Computed values

Q: What does hybrid DFT (HSE06) give for Ba8Hf6O19(O2) [P1]?
A: The calculated E_g is 4.85 eV.